DFT results

* 2H-SiC in P63mc, no. 186, input structure: wurtzite (B4): PBEsol (remark: doubtful: it includes the strain energy of another functional's geometry) structural energy difference relative to the P3m1 form 3.83 meV/atom